Simulation summary

According to CCSD(T) with measured sublimation enthalpies, the balanced reaction MoO$_{2}$Br$_{2}$(g) + 3 CH$_{3}$CH$_{2}$OH(g) ⟶ Mo(s) + 2 H$_{2}$O(g) + 2 HBr(g) + 3 CH$_{3}$CHO(g) has an enthalpy of reaction at 298 K of 1.71 eV.
At the r²SCAN+rVV10//rev-vdW-DF2 level, SiH$_{3}$SiH adsorbed on the Co/Si termination of CoSi$_{2}$(110) (remark: the same calculation in rev-vdW-DF2 missed its lab check; some starts fell apart, so it may be short-lived) shows an E$_{form}$ using SiH$_{4}$ gas and H$_{2}$ gas as references of -1.93 eV.
According to DD-RSH-CAM, Cu$_\text{Ge}$ in α-germanium telluride has a Cu–Te nearest-neighbour bond length for charge -1 of 2.61 Å and a Cu off-site displacement, q = -1 of 0.76 Å.
At the ωB97M-V//ωB97X-D3(BJ) level, the gas-phase dissociative ionization e⁻ + NEt → CH3CHN⁺ (rearranged) + H + 2 e⁻ (parent molecule: ethylnitrene) (remark: not checked against measurements) shows a reaction threshold energy from thermochemistry at 0 K of 7.69 eV.